1. amorphous SiO2 with 4.1 OH per 100 Å² of surface, reaction [C2H3O2]* + Mo(NtBu)2(NMe2)2 → NMe2* + [C2H3O2]Mo(NtBu)2(NMe2) (Mo(NtBu)2(NMe2)2 = bis(tert-butylimido)bis(dimethylamido)molybdenum) at a full inhibitor layer of acetic acid (bound by AcOH + OH* → C2H3O2* + H2O; 3.4 per nm²), less one molecule per cell,, 1.45 nm² surface unit cell: optB88-vdW//r2SCAN+rVV10 (remark: not checked against measurements; an unconfirmed saddle; one patch of a glass that a learned potential made; the slab has a lower form) apparent barrier (transition state vs. separated reactants) -0.35 eV, energy barrier with respect to the adsorbed state 0.95 eV